First-principles data

Cs2RbFe(CN)6 (P21/c), (10-1) surface, ending in N over C, N and N / r²SCAN / vertical relaxation of surface nitrogen (negative towards the centre of the slab): -0.28 Å
W₀.₂₅V₀.₇₅ (Im3̄m, no. 229), random solid solution / r²SCAN / formation energy from the elements: -0.04 eV/atom
Ge₈Se₇S (P1̄, no. 2), native sulfur interstitial (Sᵢ) / r2SCAN+rVV10 with HSE06 band edges (remark: further charges may be stable) / (0/-2) charge transition level above the VBM: 0.90 eV / (0/-2) charge transition level below the CBM: 0.51 eV
Ge₃TeSe₂ (P3m1, no. 156), cobalt substitutional on germanium (Co_Ge), 1b site (1/3, 2/3, 0.32), under the growth conditions most favorable for the defect / r2SCAN+rVV10 with HSE06 band edges / formation energy at the VBM for charge state +3: 2.02 eV / formation energy at the VBM for charge state +2: 1.46 eV / formation energy at the VBM for charge state +1: 1.23 eV / formation energy at the VBM for charge state 0: 1.10 eV / formation energy at the VBM for charge state -1: 1.26 eV
(110)-oriented CH₃CoNa₃O₇P₂ surface (P2₁/m, no. 11), terminated by HO (out of NaHO₂) over Co, from the bulk band edges / r2SCAN+rVV10 / VBM depth below vacuum: 3.37 eV
beta-Ga₂O₃ (C2/m, no. 12), pair made of an indium substitutional on gallium and a lithium substitutional on gallium (In_Ga–Li_Ga) / HSE (remark: the host may rearrange around In_Ga–Li_Ga(+1)) / complex binding energy (In_Ga× + Li_Ga• → (In_Ga-Li_Ga)•, > 0 is attractive): -0.05 eV
zincospiroffite (Zn₂Te₃O₈), samarium substitutional on tellurium (Sm_Te), Wyck. 8f, x/a = 0.14, y/b = 0.2, z/c = 0.05 / r2SCAN with HSE06 band edges (remark: further charges may be stable; 4f levels left out) / (+1/0) charge transition level above the VBM: 1.24 eV / (+1/0) charge transition level below the CBM: 3.52 eV / (0/-1) charge transition level above the VBM: 1.38 eV / (0/-1) charge transition level below the CBM: 3.38 eV
(110)-oriented Al₂GeTe surface (I4̄2d, no. 122), terminated by Al over GeTe / r2SCAN+rVV10 / offset of the empty surface band minimum below the bulk CBM: 0.44 eV / isotropic part of the surface stress tensor (positive for tension): 0.7 N/m